DFT results

Na3BN2 (space group P21/c) by DFT (r2SCAN) -> shear modulus 25 GPa, Young's modulus 66 GPa